DFT results

| Formula | System | experimental value | Method | Remark | Result |
|---|---|---|---|---|---|
| cubic (B1) Al0.67Sc0.33N with 4.17% cation-site Ti and 4.17% anion-site C substitution | fully relaxed Al30Sc16Ti2C2N46 supercell, one special quasi-random structure | - | r2SCAN meta-GGA | not checked against measurements | lattice parameter a 4.235 Å |
| zinc blende AlN co-doped with 16.7% Mg and 16.7% Ti on the cation sites | fully relaxed Al32Mg8Ti8N48 supercell, one special quasi-random structure | - | r2SCAN meta-GGA | not checked against measurements | lattice parameter a 4.460 Å |
| polar orthorhombic (Pca21) ZrO2 with Sc on 6.25% of the cation sites and compensating vacancies on 1.56% of the O sites | (111) film, biaxial strain ε = 0%, one quasi-random cation arrangement in a Zr30Sc2O63 cell | - | r2SCAN meta-GGA | not checked against measurements | lattice parameter a 5.272 Å; unit-cell dimension along the b axis 5.066 Å; cell length c 5.115 Å |
| layered hexagonal GaN doped with 16.7 cat% Sc, held flat | on a wurtzite-phase (0001) template at -1% epitaxial strain, single quasirandom Ga40Sc8N48 supercell | - | GGA-PBEsol | not checked against measurements | lattice parameter a 3.206 Å; cell length c 5.069 Å |
| rock-salt ScSb | - | a = 5.86 Å (rock-salt) | RPBE | without dispersion, so weakly bound layers or chains may lie too far apart | lattice parameter a 5.946 Å |
| La-doped wurtzite Al0.67Sc0.33N with La on 8.33% of cation sites | (0001) film, biaxial strain ε = -3%, one quasi-random cation arrangement in an Al28Sc16La4N48 cell | - | r2SCAN meta-GGA | not checked against measurements | lattice parameter a 3.234 Å; cell length c 5.274 Å |
| polar o-ZrO2 with 6.25% of the cations replaced by Al, placed by filling adjacent cation planes normal to its b axis in turn, and 1.56% of the O sites vacant for compensation | no external stress, supercell composition Zr30Al2O63 | - | r2SCAN meta-GGA | not checked against measurements | lattice parameter a 5.288 Å; unit-cell dimension along the b axis 5.059 Å; cell length c 5.097 Å |
| Hf0.5Zr0.5O2:Si (polar orthorhombic, Pca2_1) with Si on 6.25% of cation sites and 1.56% of O sites vacant, the vacancies uncompensated | fully relaxed Hf15Zr15Si2O63 supercell, one special quasi-random structure | - | HSE06 hybrid DFT | not checked against measurements; the polar phase is strongly distorted | lattice parameter a 5.291 Å; unit-cell dimension along the b axis 5.026 Å; cell length c 5.053 Å |